Calculated properties

Crystal	Space group	Theory	Lattice contribution to the thermal conductivity at room temperature, maximized over direction (Boltzmann equation, r2SCAN functional) [W/mK]
ordered ZnSe₀.₅S₀.₅	P4̄m2, tetragonal	r2SCAN	20.03
CuAl5Te8	P-42m	r2SCAN+rVV10	5.86